Mo2N (space group P42/mnm)
functional: r²SCAN
ρλ figure of merit for c-axis transport: 8.538 10⁻¹⁶ Ω m²

HfZr2N3 (space group I4/mmm)
functional: r²SCAN
ρλ figure of merit for c-axis transport: 15.29 10⁻¹⁶ Ω m²

delta-WC, +1.2% uniaxial strain along [0001]
functional: GGA-PBE
ρλ figure of merit for c-axis transport: 26.32 10⁻¹⁶ Ω m²
E_strained − E_unstrained: 4.053 meV per atom
stress along the uniaxial loading direction (positive for tension): 10.34 GPa

Ta2Be (space group I4/mcm)
functional: GGA-PBEsol
ρλ figure of merit for c-axis transport: 7.206 10⁻¹⁶ Ω m²

TiMoC (space group I-4m2), on the lattice of VMoC
functional: r²SCAN
ρλ figure of merit for c-axis transport: 17.02 10⁻¹⁶ Ω m²

NaZnGe (space group P4/nmm), on the lattice of NaAlGe
functional: r²SCAN
ρλ figure of merit for c-axis transport: 34.03 10⁻¹⁶ Ω m²

Na2Li (space group I4/mcm)
functional: r²SCAN
ρλ figure of merit for c-axis transport: 12.50 10⁻¹⁶ Ω m²

Ta2Si (space group I4/mcm), at 16 GPa
functional: GGA-PBEsol
ρλ figure of merit for c-axis transport: 14.59 10⁻¹⁶ Ω m²

δ-Al3Ni2, +3% uniaxial strain along [0001]
functional: GGA-PBEsol
ρλ figure of merit for c-axis transport: 19.78 10⁻¹⁶ Ω m²
stress along the uniaxial loading direction (positive for tension): 7.697 GPa

TiSiN (space group I41md)
functional: GGA-PBEsol
ρλ figure of merit for c-axis transport: 14.18 10⁻¹⁶ Ω m²

L10 NiCu
functional: DFT-LDA
ρλ figure of merit for c-axis transport: 8.909 10⁻¹⁶ Ω m²

NaTl-type LiAl, +2% biaxial strain in the (001) plane, other dimensions held
functional: r²SCAN
ρλ figure of merit for c-axis transport: 55.73 10⁻¹⁶ Ω m²
E_strained − E_unstrained: 4.295 meV per atom
avg. in-plane stress (+ = tension): 2.054 GPa